GeSSe (space group P3m1), 2D sheet, 1-layer; PBE+D3(BJ) (remark: doubtful); ionization energy 5.56 eV